{"formula": "tetragonal BaAuGe3", "sg": "I4mm, #107", "xc": "HSE", "remark": "doubtful: it includes the strain energy of another functional's geometry", "formation enthalpy [eV atom⁻¹]": -0.45}
{"formula": "rhombohedral NaAlS2", "sg": "R3m, #160", "xc": "GGA-PBEsol", "formation enthalpy [eV atom⁻¹]": -1.14}
{"formula": "KMgBiI6", "sg": "P312", "xc": "GGA-PBEsol", "formation enthalpy [eV atom⁻¹]": -1.07}
{"formula": "tetragonal Ag2InGaS4", "sg": "I-42m, #121", "xc": "r²SCAN", "formation enthalpy [eV atom⁻¹]": -0.59}
{"formula": "monoclinic Ba2Sc2O5", "sg": "C2/m, #12", "xc": "MACE-MPA-0 (machine-learned potential)", "formation enthalpy [eV atom⁻¹]": -3.23}
{"formula": "tetragonal WPd4", "sg": "I4/m, #87", "xc": "HSE", "remark": "doubtful: it includes the strain energy of another functional's geometry", "formation enthalpy [eV atom⁻¹]": -0.14}
{"formula": "orthorhombic MgAgCd2Te4", "sg": "Ama2, #40", "xc": "r2SCAN+SOC", "remark": "doubtful: it includes the strain energy of another functional's geometry", "formation enthalpy [eV atom⁻¹]": -0.50}
{"formula": "Sc2TiIn", "sg": "P4/mmm", "xc": "HSE", "formation enthalpy [eV atom⁻¹]": -0.21}
{"formula": "rhombohedral Ge6SnSSe6", "sg": "R3m, #160", "xc": "SevenNet-0 (machine-learned potential)", "formation enthalpy [eV atom⁻¹]": -0.26}
{"formula": "orthorhombic Pd4AgGa", "sg": "Cmmm, #65", "xc": "MACE-MPA-0 (machine-learned potential)", "formation enthalpy [eV atom⁻¹]": -0.30}
{"formula": "monoclinic ordered HfS0.8Se1.2", "sg": "C2/m, #12", "xc": "r2SCAN+D3(BJ)", "formation enthalpy [eV atom⁻¹]": -1.69}
{"formula": "trigonal Ge2Sn3S6Se4", "sg": "P3m1, #156", "xc": "vdW-DF2", "formation enthalpy [eV atom⁻¹]": -0.23}
{"formula": "cubic K2UBr6", "sg": "Fm-3m, #225", "xc": "GGA-PBEsol", "formation enthalpy [eV atom⁻¹]": -1.60}
{"formula": "PuGa3", "sg": "Pm-3m", "xc": "r²SCAN", "formation enthalpy [eV atom⁻¹]": -0.47}
{"formula": "TaRu2P2", "sg": "P-3m1", "xc": "r²SCAN", "formation enthalpy [eV atom⁻¹]": -0.63}
{"formula": "monoclinic SrCaPd2Sn4Si2", "sg": "C2, #5", "xc": "PET-OMAD-S (machine-learned potential)", "remark": "doubtful: it relaxed to a cell whose proportions differ from the given one's by over 8%", "formation enthalpy [eV atom⁻¹]": -0.40}